{"formula": "BiSb3Te6", "sg": "Pm", "xc": "PBE+D3(BJ)", "Bi–neighbour distance averaged over the 6 closest atoms [angstrom]": 3.138, "Sb–neighbour distance averaged over the 6 closest atoms [angstrom]": 3.080}
{"formula": "Ge2BiSbS5", "sg": "Cm", "xc": "DFT (r2SCAN)", "Bi–neighbour distance averaged over the 6 closest atoms [angstrom]": 2.816, "Sb–neighbour distance averaged over the 6 closest atoms [angstrom]": 2.807}